{"compound": "fluorinated monoclinic HfO₂(001) surface with 7.6 bridging F atoms per nm²", "system": "Cl atom (bonded to Hf of the surface) of reacted HCl (split into Cl (on Hf) and H (on O)), coverage 0.95 × 10¹⁴ cm⁻²", "method": "PBEsol ΔSCF on r²SCAN+rVV10 geometries", "remark": "not checked against measurements; one of several forms of this termination; the surface is metastable, as it has a lower form; other products may be lower", "Cl 2p3/2 core-electron binding energy shift (ΔCEBE) relative to Cl bound to H in an isolated HCl molecule [eV]": -3.68}